Formula & Space group & System & Method & Longest Ga–neighbour distance in the first coordination sphere [Å] & out-of-plane strain normal to (001) [%] \\
\hline
CuGaTe2 & Pm & (001) plane strained biaxially by +1.6% & r2SCAN+D3(BJ) & 2.715 & -2.064 \\